{"compound": "V_N+H defect near the interface of a pseudomorphic Al0.25Ga0.75N film on GaN(0001)", "system": "1.0 Å into the Al0.25Ga0.75N from interface 1, the Ga face, (0001), of GaN against Al0.25Ga0.75N", "method": "r2SCAN meta-GGA", "remark": "one site in one model; the passivant doesn't stay bonded at the defect; not checked against measurements", "binding energy (positive if bound) relative to interstitial H 5.0 Å into the Al0.25Ga0.75N (Fermi level at the VBM of GaN) [eV]": 0.85, "binding energy (positive if bound) relative to interstitial H 5.0 Å into the Al0.25Ga0.75N (Fermi level at mid-gap of GaN) [eV]": 0.85}
{"compound": "Si on Ga's site with added H near the interface of Al2O3 on Al0.25Ga0.75N(0001)", "system": "depth 3.4 Å in the Al0.25Ga0.75N, Ga-polar (0001) face against Al2O3, interface 1", "method": "HSE06 hybrid DFT", "remark": "one site in one model; not checked against measurements", "hydrogen binding energy (> 0 if bound) relative to the interstitial 5.0 Å within Al0.25Ga0.75N, E_F at the CBM of Al0.25Ga0.75N [eV]": 0.49}